First-principles data

formula  symmetry  case  functional  remark  result
alpha-Al₂O₃  R-3c  Y–vacancy defect pair (Y_Al–V_Al), net charge -3 e  r2SCAN meta-GGA  such values missed their lab check  initial-state O 1s binding-energy shift from the perfect crystal (one atom 1.1 Å from the defect's centre) -1.36 eV; initial-state O 1s binding-energy shift from the perfect crystal (one atom 1.8 Å from the defect's centre) -1.19 eV; initial-state O 1s binding-energy shift from the perfect crystal (one atom 2.0 Å from the defect's centre) -1.23 eV; initial-state O 1s binding-energy shift from the perfect crystal (one atom 2.2 Å from the defect's centre) -1.14 eV; initial-state O 1s binding-energy shift from the perfect crystal (one atom 2.4 Å from the defect's centre) -1.28 eV; initial-state O 1s binding-energy shift from the perfect crystal (one atom 2.7 Å from the defect's centre) -1.08 eV
m-ZrO₂  -  Al–Cl defect pair (Al_Zr–Cl_O), net charge 0, at the O lattice position having 3 Zr atoms 2.05 to 2.16 Å away  r2SCAN meta-GGA  such values missed their lab check  initial-state O 1s binding-energy shift from the perfect crystal (one atom 3.6 Å from the defect's centre) 0.00 eV; initial-state O 1s binding-energy shift from the perfect crystal (one atom 3.8 Å from the defect's centre) -0.05 eV; initial-state O 1s binding-energy shift from the perfect crystal (one atom 3.9 Å from the defect's centre) 0.10 eV; initial-state O 1s binding-energy shift from the perfect crystal (one atom 4.0 Å from the defect's centre) 0.03 eV; initial-state O 1s binding-energy shift from the perfect crystal (one atom 5.1 Å from the defect's centre) 0.20 eV; initial-state O 1s binding-energy shift from the perfect crystal (one atom 5.3 Å from the defect's centre) 0.21 eV
HfZrO₄  Pc  Ta–vacancy defect pair (Ta_Hf–V_O), polar o-phase, (001) planes stacked Hf/Zr/Hf/Zr, q = -1, O site with 2 × d(Hf–O) of 2.12–2.24 Å and 2 × d(Zr–O) of 2.15–2.26 Å  r2SCAN meta-GGA  such values missed their lab check  initial-state O 1s binding-energy shift from the perfect crystal (one atom 2.0 Å from the defect's centre, the lower in value of 2 sorts there) 0.32 eV; initial-state O 1s binding-energy shift from the perfect crystal (one atom 2.0 Å from the defect's centre, the higher in value of 2 sorts there) 0.48 eV; initial-state O 1s binding-energy shift from the perfect crystal (one atom 2.2 Å from the defect's centre) 0.03 eV; initial-state O 1s binding-energy shift from the perfect crystal (one atom 2.6 Å from the defect's centre) -0.06 eV; initial-state O 1s binding-energy shift from the perfect crystal (one atom 3.1 Å from the defect's centre) -0.13 eV; initial-state O 1s binding-energy shift from the perfect crystal (one atom 3.2 Å from the defect's centre, the 3rd highest in value of 3 sorts there) -0.37 eV
wurtzite BeO  -  B–Li defect pair (B_Be–Li_Be), net charge 0 e  r2SCAN meta-GGA  such values missed their lab check  initial-state O 1s binding-energy shift from the perfect crystal (one atom 3.0 Å from the defect's centre, the higher in value of 2 sorts there) -0.05 eV
monoclinic HfO2  P21/c  La on Hf's site next to W on Hf's site, charge +1  r2SCAN meta-GGA  such values missed their lab check  initial-state O 1s binding-energy shift from the perfect crystal (one atom 3.1 Å from the defect's centre) 0.39 eV; initial-state O 1s binding-energy shift from the perfect crystal (one atom 3.2 Å from the defect's centre) 0.03 eV; initial-state O 1s binding-energy shift from the perfect crystal (one atom 3.3 Å from the defect's centre) 0.86 eV; initial-state O 1s binding-energy shift from the perfect crystal (one atom 3.6 Å from the defect's centre) -0.04 eV; initial-state O 1s binding-energy shift from the perfect crystal (one atom 3.7 Å from the defect's centre) 0.81 eV; initial-state O 1s binding-energy shift from the perfect crystal (one atom 4.0 Å from the defect's centre) -0.11 eV
rhombohedral LaAlO₃  R-3c  N–Sr defect pair (N_O–Sr_La), net charge +2 e  r2SCAN meta-GGA  such values missed their lab check  initial-state O 1s binding-energy shift from the perfect crystal (one atom 4.0 Å from the defect's centre) 0.11 eV; initial-state O 1s binding-energy shift from the perfect crystal (one atom 4.4 Å from the defect's centre) 0.44 eV